First-principles data

HSE run on O vacancy with added F near the interface of SiO2 on the polar faces of 4H-SiC, 3.1 Å into the amorphous SiO2 from interface 1, the Si face, (0001), of 4H-SiC against SiO2 (remark: one site in one model; not checked against measurements) finished: energy required to remove the F atom to a free neutral atom at fixed defect charge +1 = 6.83 eV, energy required to remove the F atom to a free neutral atom at fixed defect charge 0 = 4.31 eV, binding energy with respect to free atomic fluorine (positive when bound) for E_F at the valence band edge of 4H-SiC = 5.67 eV, binding energy relative to an isolated F atom with the Fermi level at midgap of 4H-SiC (positive = bound) = 5.37 eV, E_bind(F) (isolated-atom reference, exothermic positive, E_F = E_CBM of 4H-SiC) = 4.46 eV
HSE run on O-deficient site (V_O) with added F close to the a-ZrO2/a-Al2O3 interface, 1.9 Å into the amorphous Al2O3 from interface 1 (remark: one site in one model; includes a wider rearrangement of the stack; not checked against measurements) finished: energy required to remove the F atom to a free neutral atom at fixed defect charge +1 = 7.39 eV, binding energy of F relative to a free F atom (positive if bound), Fermi level at the CBM of amorphous ZrO2 = 5.30 eV